DFT results

hydroxylated monoclinic HfO2(-111), with 2.3 terminal OH and 2.3 bridging OH per nm², Hf atom (in C8H21HfN2O; bonded to 2 N and O, and to 2 O of the surface) of the adsorbed product of the step O-Hf(NEt2)3* + H2O → O-Hf(NEt2)2(OH)* + HNEt2 (earlier: Hf(NEt2)4 binds at O-H and loses NEt2 as HNEt2), coverage 0.76 per nm²; r2SCAN on r2SCAN+rVV10 geometries (remark: the product may have lower forms); Q_Bader of Hf (ground state) 2.47 e; Q_Bader of Hf (final state, incl. core-hole charge) 2.54 e; gain in QTAIM electron population of the adsorbate due to the core hole (exaggerates the charge transfer) 0.38